First-principles data

crystal & space group & method & lowest q = 0 optical phonon frequency ν_opt (minus sign if imaginary) [cm-1] \\
\hline
monoclinic LaSeO3F & P21/m & GGA-PBEsol & 36.42 \\